Simulation summary

At the DFT-PBEsol level, Co5BSi2 (I4/mcm) shows a net moment of 0.38 μB/atom.
According to DFT-PBEsol, a (11-20) slab of Ta2CN (P-6m2) (thickness t = 8.9 Å) has a density of states within about 0.2 eV of the Fermi level of 0.525 states/eV per atom.
At the hybrid DFT (HSE06) level, an Ag dopant on an In site in Pt7In (Fm-3m) (1-in-4 replacement) (remark: doubtful) shows a substitution energy of 1.72 eV.
At the optPBE-vdW level, a Sc dopant on a Ti site in Ti3Sn (Pm-3m) (8.33% Sc doping) shows a density of states within about 0.4 eV of the Fermi level of 1.504 states/eV per atom.
At the DFT (LDA) level, a (100) slab of Ga2AlP3 (C2) (thickness t = 17.3 Å) (remark: doubtful: it includes the strain energy of another functional's geometry) shows a surface energy of 1.06 J/m2.
At the LAK level, Sr2Mg2GaSn (Pmc21) shows a density of states within about 0.4 eV of the Fermi level of 0.456 states/eV per atom.
At the hybrid DFT (HSE06) level, a (100) slab of Fr2TaOCl5 (I4mm) (thickness t = 10.6 Å) shows a mean distance to the nearest neighbour of 2.542 Å, a distance between the film's outermost nuclei of 10.51 Å and a shortest distance between two atoms of 1.730 Å.
According to DFT (r2SCAN), Ag substituting for Mn in MnGa2Se4 (I-4) (1 in 5) has a substitution energy of 2.19 eV.
According to hybrid DFT (HSE06), a (010) slab of scandium(III) selenide (P21/m) (thickness t = 13.3 Å) has a theoretical band gap of 2.08 eV. Experiment gives bulk Sc2Se3 (Fddd) a band gap of 2.13 eV.
According to DFT (LDA), a (110) slab of Hf5MnRh4 (P4/mmm) (thickness t = 9.0 Å) has a net moment of 0.08 μB/atom.
According to DFT (r2SCAN), a Sn dopant on a Bi site in bismuth ferrite (R-3) (1-in-8 replacement) (remark: doubtful: it includes the strain energy of another functional's geometry) has a substitution energy of 0.31 eV.
At the WC level, Mn2Pd3Au6 (C2/m) shows a net moment of 0.78 μB/atom.
At the SevenNet-l3i5 (machine-learned potential) level, the (0001) surface of Rh3Al4 (R-3m) (13.4 Å film) shows a surface energy of 1.34 J/m2.
At the PET-OMAD-S (machine-learned potential) level, Li2Sr2AsP (Pmc21) shows a shear modulus (Hill average) of 28.66 GPa, a Young's modulus (Hill average) of 69.62 GPa, a highest zone-centre vibration of the computed cell of 366.7 cm⁻¹, an energy of mixing from LiSrAs and LiSrP in the Pnma structure of 2.722 meV/atom, a Poisson's ratio (Hill average) of 0.215 and a longitudinal speed of sound in a polycrystal of 4.583 km/s.
According to DFT-PBEsol, a Cd dopant on an Au site in LaAuS2 (R-3m) (1-in-7 replacement) has a net spin moment of the cell of 0.998 μB and a largest spin moment on one atom of 0.183 μB.
At the HSE03 level, a two-dimensional crystal of Hf4ZrSe8Te2 (Cm) (2 layers thick) (remark: doubtful: this k-mesh is coarse for a metal) shows an ionization energy of 5.25 eV.